crystal  space group  case  theory  result
U2ReC2  I4/mmm  no spin  DFT (r2SCAN)  theoretical density 15.28 g/cm^3; cohesive energy (E<sub>coh</sub>) 6.91 eV per atom; total density of states (TDOS) at E<sub>F</sub> 0.963 per eV per atom
TlLuCo<sub>2</sub>O<sub>6</sub>  Pmc2<sub>1</sub>  -  DFT (r2SCAN)  theoretical density 9.66 g/cm^3; cohesive energy (E<sub>coh</sub>) 5.08 eV per atom
NaMnCrO<sub>4</sub>  Imma  -  DFT (PBE)  theoretical density 4.16 g/cm^3; energy above the convex hull of competing phases 22 meV/atom; cohesive energy (E<sub>coh</sub>) 4.92 eV per atom
RaCd2As2  P-3m1  -  r2SCAN+rVV10  theoretical density 7.04 g/cm^3; energy above the convex hull of competing phases -85 meV/atom; cohesive energy (E<sub>coh</sub>) 2.83 eV per atom